Computed values

## Mn6AgZnN2 in P4/mmm, +3% uniaxial strain along [110]
LAK results
net magnetic moment: 1.95 μB per atom

## cubic CdCoMn4O8 in No. 216
PBE+U results
lattice constant a: 8.729 Å

## cubic CoNi3Si8 in No. 221
DFT (PBE) results
lattice constant a: 5.407 Å
density: 4.828 g/cm³
mean distance to the nearest neighbour: 2.329 Å
shortest distance from Ni to its first shell of neighbours: 2.348 Å
longest distance from Ni to its first shell of neighbours: 2.348 Å

## monoclinic Mg3Hg3S4Se2 in No. 8
DFT (PBEsol) results
volume: 20.9 Å³ per atom

## cubic MgLiSn in No. 216
DFT (PBEsol) results
density of states within about 0.2 eV of the Fermi level: 0.428 states/eV per atom
mean Fermi velocity: 8.366 10⁵ m/s
shear modulus (Hill average): 14.09 GPa
Young's modulus (Hill average): 37.48 GPa
elastic constant C11: 53.17 GPa
elastic constant C12: 28.62 GPa

## monoclinic Co7Cu in No. 12
MEAM (force field) results
lowest optical phonon at the zone centre (negative if imaginary): 133.1 cm⁻¹

## TaNbO5 in Pm, -1% uniaxial strain along [100]
PET-MAD-S 1.6 (machine-learned potential) results
energy relative to the unstrained cell: 0.839 meV/atom
uniaxial stress, positive in tension: -1.978 GPa

## tetragonal CoAgAl2 in No. 123
DFT (PBE) results
net magnetic moment: 0.12 μB per atom